DFT results

Task: estimate the AM05 result for MoNbCN [#123].
Answer: electronic density of states near the Fermi level (within about 0.4 eV) 0.575 states/eV per atom